Calculated properties

* tungsten mononitride (WN) (space group Pm-3m), Hf impurity, rich limits set by the pure elements or spontaneous vacancies, ignoring other compounds: DFT (r2SCAN) (remark: not checked against measurements; this route is in doubt) equilibrium activation energy of diffusion as an interstitial, from its most stable site (W-rich) 6.30 eV, equilibrium activation energy of diffusion as an interstitial, from its most stable site (N-rich) 7.09 eV
* an isolated pair of neutral Lu and Pb atoms, lowest electronic state found, head-on collision, by centre-of-mass energy: scalar-relativistic MP2 (remark: not checked against measurements) distance of closest approach (at 300 eV) 1.020 Å
* β-Si3N4(0001) surface terminated with 6.0 NH2 and 6.0 NH per nm², band of the symmetric Si-N stretch of NH bonded to two Si (mixed with the skeletal bend at Si bonded to C, N and two O; antisymmetric Si-O stretch of O bonded to C and Si; the higher in wavenumber of 2 such; one mode per cell) at the reacting site after the step N-H* + Si(nPr)(OMe)3 → N-Si(nPr)(OMe)2* + MeOH, 1.5 nm² cell: rev-vdW-DF2 (remark: the product may have lower forms) mean length of the stretching bonds 1.738 Å
* non-crystalline Y2Si2O7, one Ar atom, at one cell's lowest site, centred 2.52 Å from the nearest atom of the undisturbed glass, closest contact Ar to O 2.70 Å: r2SCAN on r2SCAN+rVV10 geometries (remark: not checked against measurements; a learned potential made the glass) solution energy (from the free gas, negative if bound) 0.71 eV